Calculated properties

crystal, system, method, remark, result
bare Si(001) slab with the (2×1) reconstruction, "band of the Sn-H stretch of SnH bonded to three Si (one mode per cell) at the reacting site after the step GeH4(g) → GeH3* + H* (at the two atoms of one dimer (bare Si and bare Sn)), in-plane cell area of 2.4 nm²", r²SCAN+rVV10, not checked against measurements; the product may have lower forms, IR intensity per cell from the dynamic dipole normal to the surface 33 km/mol
"InGaZnO₄ (amorphous, surface OH: 6.9 nm⁻²)", "band of the O-H stretch of OH bonded to Ga (mixed with the O-H stretch of OH bonded to In and Zr; one mode per cell) at the reacting site after the step O-ZrCl3* + H2O → O-ZrCl2(OH)* + HCl (earlier: ZrCl4 binds at O-H and loses Cl as HCl), in-plane cell area of 1.2 nm²", GGA-PBEsol, "not checked against measurements; one small patch, and a learned potential made the glass; other bonds also changed, which the equation doesn't show; the product may have lower forms; rough, from few k-points", "integrated IR absorption intensity per cell, summed over both in-plane polarisations 3.5 km/mol"
bare Rh(111) surface, "band of the antisymmetric N-H stretch of NH2 bonded to N and Rh (one mode per cell) at the reacting site after the step N2H4 → NHNH2* + H* (N2H4 dissociates at a bond to H), in-plane cell area of 1.0 nm²", rev-vdW-DF2, not checked against measurements; the product may have lower forms, IR intensity per cell from the dynamic dipole normal to the surface 0.0 km/mol
"hydroxylated hexagonal La2O3(0001), with 10.0 OH per nm²", "band of the bend of OH bonded to three La (the highest in wavenumber of 3 such; one mode per cell) at the reacting site after the step O-HfCl3* + H2O → O-HfCl2(OH)* + HCl (earlier: HfCl4 binds at O-H and loses Cl as HCl), 1.2 nm² cell", r²SCAN+rVV10, not checked against measurements; one of several forms of this termination; the product may have lower forms, IR intensity per cell from the dynamic dipole normal to the surface 0.2 km/mol
bare Al(111) surface, "band of the antisymmetric C-H stretch of CH3 bonded to N (mixed with the symmetric C-H stretch of CH3 bonded to N; the lower in wavenumber of 2 such; 6 modes per cell) at the reacting site after the step Hf(NMe2)4 → Hf(NMe2)3* + NMe2*, in-plane cell area of 1.1 nm²", r²SCAN+rVV10, not checked against measurements; the product may have lower forms, IR intensity per cell from the dynamic dipole normal to the surface 65 km/mol
"hydroxylated m-HfO₂(-111) surface (OH coverage: 2.3 nm⁻² terminal, 2.3 nm⁻² bridging)", "band of the Hf-O stretch of OH bonded to two Hf (mixed with the bend of OH bonded to two Hf; the higher in wavenumber of 2 such; one mode per cell) at the reacting site after the step O-H* + HfCl4 → O-HfCl3* + HCl, in-plane cell area of 1.3 nm²", r²SCAN+rVV10, "not checked against measurements; the product may have lower forms; less sure, as it couples to atoms that were held", IR intensity per cell from the dynamic dipole normal to the surface 0.2 km/mol
"Ir(111), with a quarter layer of O in fcc hollows (2×2)", "band of the antisymmetric Pt-C stretch of CH bonded to two C and Pt (mixed with the skeletal bend at CH bonded to two C and Pt; one mode per cell) at the reacting site after the step Pt(MeCp)Me3 → C9H15Pt* + H* (Pt(MeCp)Me3 dissociates at a C-H bond of the ring's methyl), 1.0 nm² cell", rev-vdW-DF2, not checked against measurements; the product may have lower forms, IR intensity per cell from the dynamic dipole normal to the surface 0.2 km/mol
hydroxylated α-Al₂O₃(0001) (15.3 bridging OH/nm²), "band of the Ru-C stretch of C bonded to O and Ru (mixed with the skeletal bend at C bonded to O and Ru; skeletal bend at Ru bonded to six C and O; one mode per cell) at the reacting site after the step Ru(chd)(CO)3 → Ru(chd)(CO)2* + CO (chd = 1,3-cyclohexadiene), in-plane cell area of 1.4 nm²", rev-vdW-DF2, not checked against measurements; the product may have lower forms, IR intensity per cell from the dynamic dipole normal to the surface 0.7 km/mol
bare Ru(0001) surface, "band of the C-H stretch of CH3 bonded to N (the 2nd highest in wavenumber of 4 such; 4 modes per cell) at the reacting site after the step Ti(NMe2)4 → Ti(NMe2)3* + NMe2*, in-plane cell area of 1.0 nm²", rev-vdW-DF2, not checked against measurements; the product may have lower forms, IR intensity per cell from the dynamic dipole normal to the surface 40 km/mol
m-ZrO₂(-111) surface without adsorbates, "band of the skeletal bend at N bonded to two C and two Zr (mixed with the rock of CH3 bonded to N; the higher in wavenumber of 2 such; one mode per cell) at the reacting site after the step SiMe3(NMe2) → SiMe3* + NMe2*, in-plane cell area of 1.3 nm²", GGA-PBEsol, "not checked against measurements; the product may have lower forms; rough, from few k-points", "integrated IR absorption intensity per cell, summed over both in-plane polarisations 0.2 km/mol"
bare Mo(110) surface, "band of the scissor of CH2 bonded to C and two Mo (one mode per cell) at the reacting site after the step Et* → CH2=CH2* + H* (earlier: Et is adsorbed alone), in-plane cell area of 1.1 nm²", r²SCAN+rVV10, not checked against measurements; the product may have lower forms, IR intensity per cell from the dynamic dipole normal to the surface 2.1 km/mol
α-cristobalite SiO2(101) with 4.9 single silanols per nm², "band of the rock of CH3 bonded to Si (the 3rd highest in wavenumber of 3 such; one mode per cell) at the reacting site before the step O-SiMe3* + GaMe3 → O-GaMe2* + SiMe4 (earlier: SiMe3(NMe2) binds at O-H and loses NMe2 as HNMe2), 1.6 nm² cell", GGA-PBEsol, "not checked against measurements; less sure, as it couples to atoms that were held", IR intensity per cell from the dynamic dipole normal to the surface 0.2 km/mol